First-principles data

orthorhombic BaSrCd2Zn2N4 [Amm2, No. 38] by r2SCAN → atomic volume 17.8 Å³/atom